Calculated properties

Calculations on MnCoPt3Ni3 (P4mm) with GGA-PBE (remark: doubtful: it includes the strain energy of another functional's geometry) yield an E_form of -0.1 eV atom⁻¹.

Calculations on a Bi dopant on a Te site (BiTe) in PtSTe (P3m1) (1 out of 9) with GGA-PBE yield a substitution energy E_sub of 0.0 eV.

Calculations on CdHg2Zn2Te5 (Imm2) with r²SCAN yield an electron effective mass of 0.05 m0.

With PBE+D3(BJ), we obtain for a 2D form of HfSnS3Se (Cm) (1-layer) (remark: doubtful: the gap is so narrow that the bands may be crossed or inverted) a calculated band-gap energy of 0.1 eV.